KNi2Se2 (I4/mmm, No. 139), (001) biaxial strain, ε_∥ = +2%, ε_⊥ = 0; AM05; electronic density of states near the Fermi level (within about 0.2 eV): 1.152 states/eV per atom; E(ε) − E(0): 5.054 meV per atom; average in-plane stress (σ_xx + σ_yy)/2 (tensile > 0): 1.898 GPa
PtNi3 (Pmmm, No. 47), +0.8% uniaxial strain parallel to [010]; PBE; electronic density of states near the Fermi level (within about 0.2 eV): 1.540 states/eV per atom; spin polarisation near the Fermi level: -69.43 %; largest atomic spin magnetic moment: 0.676 Bohr magnetons
Nb6BiSb (Pm-3, No. 200), +3% [001]/[110] shear strain; PBEsol; electronic density of states near the Fermi level (within about 0.2 eV): 0.512 states/eV per atom; E(ε) − E(0): 3.777 meV per atom; shear component of the stress tensor: 2.130 GPa
Sr2RuFeO6 (P4/mmm, No. 123); r2SCAN+rVV10; electronic density of states near the Fermi level (within about 0.2 eV): 0.169 states/eV per atom; spin polarisation near the Fermi level: -31.94 %; largest atomic spin magnetic moment: 3.606 Bohr magnetons
LiSbS2 (Pmmm, No. 47), at 2 GPa; PBE; electronic density of states near the Fermi level (within about 0.2 eV): 0.357 states/eV per atom; mean magnitude of the group velocity on the Fermi surface: 5.201 10⁵ m/s
Zr2NCl (P-6m2, No. 187), (0001) biaxial strain, ε_∥ = +2.4%, ε_⊥ = 0; RPBE; electronic density of states near the Fermi level (within about 0.2 eV): 0.440 states/eV per atom; mean magnitude of the group velocity on the Fermi surface: 3.548 10⁵ m/s
Pb3Hg2Te5 (C2/m, No. 12), +1.2% biaxial strain parallel to (100); PBE; electronic density of states near the Fermi level (within about 0.2 eV): 0.272 states/eV per atom
ordered W0.5Mo0.5N (P6_3/mmc, No. 194); PBEsol; electronic density of states near the Fermi level (within about 0.2 eV): 0.357 states/eV per atom; isotropic shear modulus μ (Hill approximation): 227.6 GPa; VRH Young's modulus: 573.4 GPa; C11: 668.6 GPa; C12: 246.2 GPa; C13: 236.2 GPa
Ga4NPSb2 (R3m, No. 160), at 1 GPa; PBEsol; electronic density of states near the Fermi level (within about 0.2 eV): 0.154 states/eV per atom
CrNbSe4, isolated sheet; r2SCAN; electronic density of states near the Fermi level (within about 0.2 eV): 0.261 states/eV per atom; spin polarisation near the Fermi level: -11.37 %; largest atomic spin magnetic moment: 2.602 Bohr magnetons
VSe2, sheet, -1.5% uniaxial strain along a shortest lattice vector; PBEsol; electronic density of states near the Fermi level (within about 0.2 eV): 0.554 states/eV per atom; spin polarisation near the Fermi level: -12.27 %; largest atomic spin magnetic moment: 0.586 Bohr magnetons; E(ε) − E(0): 1.857 meV per atom; uniaxial stress (tension positive): -1.162 N/m
rutile-type osmium(IV) oxide; PBEsol; electronic density of states near the Fermi level (within about 0.2 eV): 0.483 states/eV per atom; Drude plasma energy ħω_p averaged over directions: 3.411 eV; in-plane Drude plasma frequency: 3.436 eV; Drude plasma energy ħω_p along the c axis: 3.362 eV; orientationally averaged ρλ figure of merit: 15.38 10⁻¹⁶ Ω m²; bulk resistivity × MFP, basal plane: 15.19 10⁻¹⁶ Ω m²
rock-salt lanthanum monoantimonide; PBEsol; electronic density of states near the Fermi level (within about 0.2 eV): 0.153 states/eV per atom; mean magnitude of the group velocity on the Fermi surface: 5.212 10⁵ m/s
AuCuSn8 (C222); PBE; electronic density of states near the Fermi level (within about 0.2 eV): 0.445 states/eV per atom
TiTaGe2Si2 (C2); r2SCAN; electronic density of states near the Fermi level (within about 0.2 eV): 0.267 states/eV per atom
Mo3Ga (Pm-3n, No. 223), in the unit cell of V3Ga; PBE; electronic density of states near the Fermi level (within about 0.2 eV): 0.353 states/eV per atom
B2 ScRu (Pm-3m), +3% biaxial strain in the (111) plane, other dimensions held; LDA; electronic density of states near the Fermi level (within about 0.2 eV): 0.983 states/eV per atom; mean magnitude of the group velocity on the Fermi surface: 4.929 10⁵ m/s; E(ε) − E(0): 31.98 meV per atom; average in-plane stress (σ_xx + σ_yy)/2 (tensile > 0): 9.688 GPa
Ge3C (P3m1, No. 156), +3.38% [11-20]/[1-100] shear strain; PBE; electronic density of states near the Fermi level (within about 0.2 eV): 0.146 states/eV per atom; E(ε) − E(0): 2.890 meV per atom; shear component of the stress tensor: 1.574 GPa
TaS2 (tantalum disulphide), isolated sheet; PW91; electronic density of states near the Fermi level (within about 0.2 eV): 0.531 states/eV per atom
SiGe (P63/mmc); GFN1-xTB (tight binding); electronic density of states near the Fermi level (within about 0.2 eV): 0.460 states/eV per atom; mean magnitude of the group velocity on the Fermi surface: 6.459 10⁵ m/s; isotropic shear modulus μ (Hill approximation): 35.18 GPa; VRH Young's modulus: 94.90 GPa; relative energy vs. the R-3m polymorph: 386.6 meV per atom
CsCl-type ZrRu; WC; electronic density of states near the Fermi level (within about 0.2 eV): 0.311 states/eV per atom; mean magnitude of the group velocity on the Fermi surface: 6.894 10⁵ m/s
BaSrCuO3 (Imm2, No. 44); r2SCAN; electronic density of states near the Fermi level (within about 0.2 eV): 0.111 states/eV per atom
TaMoN2 (R-3m); PBE; electronic density of states near the Fermi level (within about 0.2 eV): 0.668 states/eV per atom; mean magnitude of the group velocity on the Fermi surface: 5.548 10⁵ m/s
In2SbBi (P4mm), -1.2% biaxial strain in the (110) plane; revTPSS (remark: doubtful); electronic density of states near the Fermi level (within about 0.2 eV): 0.339 states/eV per atom
Sc2ZnPb (P4/mmm, No. 123); LDA; electronic density of states near the Fermi level (within about 0.2 eV): 0.657 states/eV per atom; mean magnitude of the group velocity on the Fermi surface: 3.089 10⁵ m/s
BaRh2B2 (I4/mmm, No. 139); PBEsol; electronic density of states near the Fermi level (within about 0.2 eV): 0.249 states/eV per atom
WReO6 (P4/mmm, No. 123), +3% biaxial strain parallel to (110); PBEsol; electronic density of states near the Fermi level (within about 0.2 eV): 0.183 states/eV per atom
cubic Laves phase NaAu2, at 2.5 GPa; PBE; electronic density of states near the Fermi level (within about 0.2 eV): 0.235 states/eV per atom; isotropic shear modulus μ (Hill approximation): 30.53 GPa; VRH Young's modulus: 81.95 GPa; C11: 114.8 GPa; C12: 72.30 GPa; C44: 38.92 GPa
Ta2TiVC4 (C2/m, No. 12); SCAN; electronic density of states near the Fermi level (within about 0.2 eV): 0.396 states/eV per atom
Sn3CuO4 (P4mm); PBE+D3(BJ); electronic density of states near the Fermi level (within about 0.2 eV): 0.220 states/eV per atom; spin polarisation near the Fermi level: -0.07 %; largest atomic spin magnetic moment: 0.449 Bohr magnetons
FeCo3 (Pm-3m, No. 221); SCAN; electronic density of states near the Fermi level (within about 0.2 eV): 0.579 states/eV per atom; spin polarisation near the Fermi level: -57.19 %; largest atomic spin magnetic moment: 2.858 Bohr magnetons; relative energy vs. the Cmmm polymorph: -4.37 meV per atom
LiAg3 (P63/mmc); PBE (remark: doubtful); electronic density of states near the Fermi level (within about 0.2 eV): 0.312 states/eV per atom